Simulation summary

When Hf₄NbN₅ (space group I4/mmm) (+2.4% (100) biaxial strain) is calculated with DFT-PBE, the elastic strain energy is 19.52 meV atom⁻¹ and the ⟨σ_∥⟩ (tension positive) is 11.07 GPa.